cubic MnIrTe in F4̄3m, cubic by LDA => E_f 0.2 eV per atom
cubic BTaO₄ in F4̄3m, cubic by WC (remark: doubtful) => CBM effective mass 5.83 mₑ
rhombohedral CdInBiTe in R3m, rhombohedral by PBEsol => V/N 36 Å³ per atom
hexagonal Ti₄InSnC₂ in P6̄m2, hexagonal by PET-MAD-S 1.6 (machine-learned potential) => minimum optical phonon frequency ω_min at the Γ point (imaginary modes negative) 64.48 1/cm
rhombohedral PbMoF₆ in R3̄, rhombohedral by SevenNet-0 (machine-learned potential) => elastic stiffness constant C44 16.45 GPa, ν_VRH 0.119, longitudinal sound speed in the polycrystalline material 2.086 km s⁻¹, aggregate shear-wave velocity V_S 1.371 km s⁻¹, Θ_D (elastic) 166.7 K
orthorhombic Co₃Pd in Immm, orthorhombic by GAM => V/N 12 Å³ per atom
monoclinic MgPb₃SeSTe₂ in Pm, monoclinic by PBEsol (remark: without LO-TO splitting) => maximum zone-center phonon frequency (no LO-TO splitting) 265 1/cm
cubic Rb₂BiIO₆ in Fm3̄m, cubic by MACE-MPA-0 (machine-learned potential) => V/N 16 Å³ per atom